Computed values

Task: estimate the r2SCAN meta-GGA result for germanium impurity at the CSL Σ5 (210)[001] symmetric tilt boundary in fcc rhodium (one impurity atom per 0.81 nm²) (remark: this method missed its lab check).
Answer: segregation energy from a substitutional site in bulk Rh (negative if bound) (most stable site) -0.84 eV